Calculated properties

Compound; Symmetry; Functional; Remark; Highest optical phonon frequency at Γ [cm-1]
SrNiGe3; I4mm; r2SCAN; without LO-TO splitting; 230